[HSEsol] orthorhombic CuCaBaLiO4 [No. 47], (1+1) SL: calculated energy band gap = 1.8 eV
[HSE06] chalcopyrite GaCuSe2: calculated energy band gap = 1.4 eV; vs observed: band gap 1.68 eV (chalcopyrite, 300 K)
[HSE06] K6OS2 [P-3m1]: calculated energy band gap = 3.1 eV
[r2SCAN+D3(BJ)] InSb2Te4, sheet, two layers, parallel, Te over Te: calculated energy band gap = 0.0 eV